Simulation summary

| formula | space group | theory | remark | magnetic moment [μB/atom] |
|---|---|---|---|---|
| NpO2F2 | R-3m, #166 | r2SCAN+rVV10 | - | 0.00 |
| Mn5H2F8 | Pmn21, #31 | r2SCAN+U | - | 0.33 |
| Li2PdF5 | P-1 | DFT (r2SCAN) | - | 0.00 |
| A-site-ordered Mn2YBaO6 | C2/m, #12 | DFT (r2SCAN) | - | 0.70 |
| Zr2CaBaO6 | R32, #155 | DFT (r2SCAN) | - | 0.00 |
| HfGeF8 | Cccm, #66 | r2SCAN+rVV10 | - | 0.00 |
| NaK2S3 | Amm2, #38 | r2SCAN+rVV10 | - | 0.00 |
| LaTh2PS4 | P21/c | r2SCAN+rVV10 | - | 0.00 |
| PbF2 | P-3m1 | DFT-PBE | - | 0.00 |
| BeSrC4 | R32, #155 | DFT (r2SCAN) | - | 0.00 |
| AlCaN | P4/nmm, #129 | DFT (r2SCAN) | - | 0.00 |
| PrLiO2 | I4/mcm, #140 | DFT (r2SCAN) | 4f moments left out | 0.00 |